{"compound": "amorphous InGaZnO_x (In/Ga/Zn molar ratio 1/4/1)", "system": "O vacancy (charge +1; the missing O was bonded to 2 Ga and 1 Zn; nearest metals Ga at 1.8 Å, Ga at 1.9 Å, Zn at 2.2 Å, Zn at 3.6 Å and Zn at 3.7 Å)", "method": "r²SCAN", "remark": "not checked against measurements; a learned potential made the glass; this form is never the stable one in HSE06", "standard deviation of the complete electron paramagnetic resonance line shape from hyperfine coupling to indium, gallium and hydrogen nuclei [mT]": 59.1, "overall ESR hyperfine broadening from In, Ga and H nuclei (standard deviation σ, single dominant nucleus excluded) [mT]": 24.5, "fractional spin participation ratio in a supercell of approximately 170 atoms": 0.047}
{"compound": "low-density non-crystalline InGaZnO4 (mass density 4.75 g/cm³)", "system": "O vacancy (charge +1; the missing O was bonded to 1 In and 2 Ga; nearest metals Ga at 1.9 Å, In at 2.2 Å, Ga at 2.6 Å, Zn at 3.2 Å and Zn at 3.3 Å)", "method": "LAK on r2SCAN geometries", "remark": "not checked against measurements; a learned potential made the glass; this form is never the stable one in HSE06", "standard deviation of the complete electron paramagnetic resonance line shape from hyperfine coupling to indium, gallium and hydrogen nuclei [mT]": 104.9, "overall ESR hyperfine broadening from In, Ga and H nuclei (standard deviation σ, single dominant nucleus excluded) [mT]": 50.7, "fractional spin participation ratio in a supercell of approximately 170 atoms": 0.056}
{"compound": "amorphous InGaZnO_x (In/Ga/Zn molar ratio 1/3/2)", "system": "O vacancy (charge +1; the missing O was bonded to 1 In, 1 Ga and 1 Zn; nearest metals In at 2.3 Å, Zn at 2.3 Å, Ga at 2.6 Å, Zn at 3.2 Å and Ga at 3.6 Å)", "method": "LAK on r2SCAN geometries", "remark": "not checked against measurements; a learned potential made the glass; it may ionize in a larger cell; this form is never the stable one in HSE06", "standard deviation of the complete electron paramagnetic resonance line shape from hyperfine coupling to indium, gallium and hydrogen nuclei [mT]": 225.5, "overall ESR hyperfine broadening from In, Ga and H nuclei (standard deviation σ, single dominant nucleus excluded) [mT]": 16.0, "fractional spin participation ratio in a supercell of approximately 170 atoms": 0.053}
{"compound": "amorphous In-Ga-Zn oxide (In:Ga:Zn = 3:1:2)", "system": "O vacancy (charge +1; the missing O was bonded to 1 In, 1 Ga and 2 Zn; nearest metals In at 1.8 Å, Zn at 2.2 Å, Zn at 2.6 Å, Ga at 3.0 Å and Ga at 3.6 Å)", "method": "HSE06 on r2SCAN geometries", "remark": "not checked against measurements; a learned potential made the glass; this form is never the stable one in HSE06", "standard deviation of the complete electron paramagnetic resonance line shape from hyperfine coupling to indium, gallium and hydrogen nuclei [mT]": 516.6, "overall ESR hyperfine broadening from In, Ga and H nuclei (standard deviation σ, single dominant nucleus excluded) [mT]": 11.1, "fractional spin participation ratio in a supercell of approximately 170 atoms": 0.029}
{"compound": "amorphous InGaZnO_x (In/Ga/Zn molar ratio 1/2/1)", "system": "O vacancy holding one H (charge 0; as H on metal; the missing O was bonded to 1 In and 2 Ga; nearest metals In at 1.7 Å, Ga at 1.8 Å, In at 2.7 Å, Ga at 2.8 Å and Ga at 3.3 Å)", "method": "LAK on r2SCAN geometries", "remark": "not checked against measurements; a learned potential made the glass; it may ionize in a larger cell; this form is never the stable one in HSE06", "standard deviation of the complete electron paramagnetic resonance line shape from hyperfine coupling to indium, gallium and hydrogen nuclei [mT]": 226.7, "overall ESR hyperfine broadening from In, Ga and H nuclei (standard deviation σ, single dominant nucleus excluded) [mT]": 42.0, "fractional spin participation ratio in a supercell of approximately 170 atoms": 0.056}
{"compound": "amorphous InGaZnO_x (In/Ga/Zn molar ratio 4/1/1)", "system": "O vacancy (charge +1; the missing O was bonded to 3 In and 2 Zn; nearest metals In at 2.4 Å, Zn at 2.4 Å, In at 2.5 Å, Zn at 2.5 Å and In at 2.6 Å)", "method": "HSE06 on r2SCAN geometries", "remark": "not checked against measurements; a learned potential made the glass; it may ionize in a larger cell; this form is never the stable one in HSE06", "standard deviation of the complete electron paramagnetic resonance line shape from hyperfine coupling to indium, gallium and hydrogen nuclei [mT]": 409.3, "overall ESR hyperfine broadening from In, Ga and H nuclei (standard deviation σ, single dominant nucleus excluded) [mT]": 30.6, "fractional spin participation ratio in a supercell of approximately 170 atoms": 0.040}
{"compound": "amorphous InGaZnO_x (In/Ga/Zn molar ratio 1/3/6)", "system": "O vacancy (charge +1; the missing O was bonded to 1 Ga and 3 Zn; nearest metals Zn at 1.7 Å, Zn at 1.7 Å, Zn at 2.5 Å, Ga at 2.8 Å and Zn at 3.1 Å)", "method": "r²SCAN", "remark": "not checked against measurements; a learned potential made the glass; this form is never the stable one in HSE06", "standard deviation of the complete electron paramagnetic resonance line shape from hyperfine coupling to indium, gallium and hydrogen nuclei [mT]": 5.8, "overall ESR hyperfine broadening from In, Ga and H nuclei (standard deviation σ, single dominant nucleus excluded) [mT]": 4.7, "fractional spin participation ratio in a supercell of approximately 150 atoms": 0.055}
{"compound": "amorphous Ga-Zn oxide (Ga:Zn = 1:2)", "system": "O vacancy (charge +1; the missing O was bonded to 4 Zn; nearest metals Zn at 1.8 Å, Zn at 2.0 Å, Zn at 2.1 Å, Ga at 2.9 Å and Zn at 3.0 Å)", "method": "HSE06 on r2SCAN geometries", "remark": "not checked against measurements; a learned potential made the glass; this form is never the stable one in HSE06", "standard deviation of the complete electron paramagnetic resonance line shape from hyperfine coupling to indium, gallium and hydrogen nuclei [mT]": 1.0, "overall ESR hyperfine broadening from In, Ga and H nuclei (standard deviation σ, single dominant nucleus excluded) [mT]": 0.7, "fractional spin participation ratio in a supercell of approximately 160 atoms": 0.064}